{"compound": "a single Sb adatom at a close-packed step of Nb(110)", "method": "PBEsol", "closest Nb contact distance at the base of the step [Å]": 2.80, "QTAIM charge at the foot of the step [e]": -0.73, "unsigned Hirshfeld atomic spin moment at the foot of the step [μ_B]": 0.00}